DFT results

Ag4Br3I in I-42m by DFT-r2SCAN -> cell volume per atom 31.7 A^3/atom
Ag2HgGeTe4 in I-4 by MACE-MPA-0 (machine-learned potential) -> cell volume per atom 33.7 A^3/atom